amorphous In-Zn-O with In:Zn = 1:1, In atom (neighbours O at 2.09, 2.15, 2.20, 2.28 and 2.35 Å; H at 1.97 Å; nearest metal In at 3.36 Å; 1.97 Å from the defect) at an O vacancy holding one H (charge +1; as H on metal; the missing O was bonded to 4 In; nearest metals In at 2.1 Å, In at 2.1 Å, In at 2.4 Å, In at 2.5 Å and In at 3.6 Å) by HSE06 ΔSCF on r2SCAN geometries (remark: not checked against measurements; a learned potential made the glass; without the cell's charged background, about 0.2 eV higher per unit of positive charge) => core-level In 3d binding-energy shift (relative to its element's mean in the defect-free film) -0.06 eV
single S atom adsorbed on the Se side of free-standing 2H Janus MoSSe monolayer by rev-vdW-DF2 (remark: such values missed their lab check) => transition level above valence band (0/-1) 1.87 eV, transition level below conduction band (0/-1) -0.25 eV, transition level relative to the vacuum level (0/-1) -3.99 eV
zinc-blende SiGe (F-43m, no. 216), Si interstitial, an ordered alloy, charge 0, C1 symmetry, local vibrational mode: the 4th highest of 4, mostly of atoms other than the defect's Si, in a phonon gap by DFT (r2SCAN) (remark: its lab check passed, but had no case like this) => harmonic wavenumber 280 cm-1, harmonic wavenumber (³⁰Si in place of ²⁸Si at the defect's Si) 280 cm-1
amorphous Ga-Zn-O with Ga:Zn = 1:1, Zn atom (bonded to 4 O; 3.55 Å from the defect) at an O vacancy holding one H (charge +1; as H on metal; the missing O was bonded to 2 Ga and 2 Zn; nearest metals Ga at 1.8 Å, Zn at 2.0 Å, Ga at 2.5 Å, Zn at 2.7 Å and Zn at 2.9 Å) by DFT (r2SCAN) (remark: such values missed their lab check; a learned potential made the glass) => quadrupole coupling C_Q of ⁶⁷Zn -18.4 MHz, field-gradient asymmetry η 0.59